Calculated properties

ordered Hf0.5Zr0.5O2 [Pc], Pt_Hf center, atomically ordered alloy, global-minimum geometry for each charge state q / DD-r2SCAN (remark: not checked against measurements) / lowest principal elastic dipole moment at charge 0 (positive sign: defect expands the lattice) -3.7 eV / P_2 (q = 0), elastic dipole tensor eigenvalue with P_1 ≤ P_2 ≤ P_3 (positive for expansion) 1.4 eV / largest principal value of the elastic dipole tensor in charge state 0 (positive for lattice expansion) 8.7 eV
rearranged configuration of clean monoclinic HfO2(001) after F-for-O substitution (8.5 O nm⁻², 2 F per O), reaction O(surface) + F2(g) → 2 F(surface) + 1/2 O2(g), 1.05 nm² supercell / r2SCAN+rVV10 (remark: not checked against measurements; a rebuilt layer, which a real surface needn't reach) / average ΔE of reaction over the coverage range from zero to the present coverage -5.31 eV
Al(100) slab, initially bare, with H surface coverage of 25.1 atoms per square nanometre, removal of one surface atom as AlH3(g), 1.27 nm² supercell / r2SCAN+rVV10 (remark: not checked against measurements; a rebuilt layer, which a real surface needn't reach; an upper bound) / removal energy at the easiest site found, with any ligands taken from the surface 1.84 eV
NH2/NH-terminated amorphous Si3N4 (4.3 NH2/nm², 4.3 NH/nm²), tetrakis(dimethylamido)hafnium adsorbed on a full inhibitor layer of acetylacetone (enol) (bound by Hacac + NH2* → C5H7O2* + NH3; 3.4 per nm²), lateral cell area 1.16 nm², under 10 Pa of gas / transition-state theory on optB88-vdW//r2SCAN+rVV10 (remark: not checked against measurements; one patch of a glass that a learned potential made; the slab has a lower form; with estimated vibrations) / log10 of the equilibrium fractional coverage by the intact molecule at 250 °C, ignoring reactions -8.8
Ru3 cluster on Pt(111), most stable structure located, not reacted with the substrate / DFT-PBEsol (remark: the same calculation in r2SCAN+rVV10 missed its lab check; its magnetic state differs between methods) / E_b/n relative to isolated adatoms (positive = attractive) 0.68 eV / adatom detachment energy (one atom, final state an isolated adatom) 1.11 eV / E/atom above the bulk metal 1.81 eV / binding energy per atom relative to free atoms (positive = bound) 5.95 eV
elementary step CH2CHC* → CHCHC* + H* on the N-terminated (10-11) surface of ε-phase TaN / rev-vdW-DF2 / carbon-hydrogen distance in the activated complex (bond being broken) 1.45 Å / ν_imag of the transition state (magnitude, slab frozen) 1313 1/cm / net adsorbate charge at the transition state from Bader analysis -1.26 e / ΔZPE‡ (forward) -0.14 eV
a-InGaZnO4 cooled at a rate of 3 × 10¹² K/s, O atom (bonded to 1 In, 2 Ga and 1 Zn; to 1 In, 1 Ga and 1 Zn without the defect; 3.60 Å from the defect) at an O vacancy holding one H (charge -1; as H on metal; the missing O was bonded to 1 In, 1 Ga and 2 Zn; nearest metals Zn at 1.6 Å, Zn at 1.9 Å, Ga at 2.2 Å, In at 2.6 Å and Ga at 3.0 Å) / HSE06 on r2SCAN geometries (remark: such values missed their lab check; a learned potential made the glass; metals trap two of the electrons, and in HSE06 such forms are almost never as stable as charge +1) / ¹⁷O C_Q -2.22 MHz
Ga⁺ + S + 2e⁻ channel of gas-phase GaS electron ionization / r2SCAN-D4//ωB97X-D3(BJ) (remark: not checked against measurements) / thermochemical onset at 0 K 9.94 eV
zinc(II) oxide (ZnO), N_O center, net spin moment: 2 μB for charge +1, 1 μB for charge 0 / DD-r2SCAN (remark: one charge is never the lowest (negative U)) / charge-state transition level (+/0) referenced to the VBM 0.83 eV / charge-state transition level (+/0) under the CBM 2.52 eV
gas-phase dissociative electron attachment e⁻ + SiH2(OiPr) → SiH2 + OiPr⁻ / CCSD(T)//ωB97X-D3(BJ) (remark: not checked against measurements) / thermochemical onset at 0 K 1.98 eV
diamond cubic Si [Fd-3m], B on Si's site next to interstitial Mn, charge +1, spin 5/2, about C3v symmetry, nucleus: Si with 4 Si at 2.36 to 2.42 Å and 1 Mn at 2.82 Å, 2.82 Å from the atom with the most spin, mean of 3 alike / r2SCAN on HSE06 geometries / spin density integrated over the atom's Voronoi cell 0.042 electrons
dissociation of adsorbed AlFI3 into AlFI2* and I* on Al-terminated Al3Ti(110) / rev-vdW-DF2 (remark: this method missed its lab check) / reaction barrier measured from the adsorbed reactant 0.54 eV
AlN(0001) with 0.75 ML NH2 + 0.25 ML NH3 on the surface Al atoms, reaction N-H* + HfCp2Me2 → N-Hf(C5H5)Me2* + CpH (HfCp2Me2 = bis(cyclopentadienyl)dimethylhafnium), lateral cell area 1.00 nm², under 10 Pa of gas / transition-state theory on rev-vdW-DF2//r2SCAN+rVV10 (remark: this method missed its lab check on sticking probabilities; crowded by its periodic images; other bonds change too; the polar slab has an unscreened field) / log₁₀ of the net reaction rate per surface site (s⁻¹) at 150 °C, side reactions ignored -25.4 / log₁₀ of the net reaction rate per surface site (s⁻¹) at 250 °C, side reactions ignored -20.9 / log₁₀ of the net reaction rate per surface site (s⁻¹) at 350 °C, side reactions ignored -17.8 / log₁₀ of the net reaction rate per surface site (s⁻¹) at 450 °C, side reactions ignored -15.5
indium(III) antimonide (InSb) [F-43m], vacancy on the Sb sublattice at the (111) intrinsic SF, net charge +1, measured from its energy in the bulk on whichever side of the polar fault is lower in energy / r2SCAN (VASP) (remark: not checked against measurements; the reference site may not be converged; uncertain by about 0.005 eV from the potential step across the fault) / site energy at 0.5 Å from the fault center toward the anion face (hexagonal stacking) -0.049 eV / E_seg (hexagonal stacking, 3.3 Å from the fault midplane toward the cation face) -0.005 eV / site energy at 4.3 Å from the fault center toward the anion face (cubic stacking) 0.005 eV / site energy ΔE in a cubic stacking environment, 7.1 Å from the centre of the planar defect towards the cation-terminated face 0.031 eV
gaseous HNCO⁺, doublet, cation of: isocyanic acid / ωB97X-D3(BJ) / ω_harm (mode 1 of 6, numbered by increasing wavenumber) 496 1/cm / ω_harm (mode 2 of 6, numbered by increasing wavenumber) 523 1/cm / ω_harm (mode 3 of 6, numbered by increasing wavenumber) 813 1/cm / ω_harm (mode 4 of 6, numbered by increasing wavenumber) 1196 1/cm / ω_harm (mode 5 of 6, numbered by increasing wavenumber) 2138 1/cm / ω_harm (mode 6 of 6, numbered by increasing wavenumber) 3402 1/cm
CH3CCH adsorbed on Co/Si-terminated CoSi2(110) / detailed balance with unit sticking on optB88-vdW//rev-vdW-DF2 (remark: the same calculation in rev-vdW-DF2 missed its lab check on binding energies) / log₁₀ of the desorption rate coefficient in s⁻¹ at 200 °C -7.3 / log₁₀ of the desorption rate coefficient in s⁻¹ at 300 °C -2.9 / log₁₀ of the desorption rate coefficient in s⁻¹ at 400 °C 0.1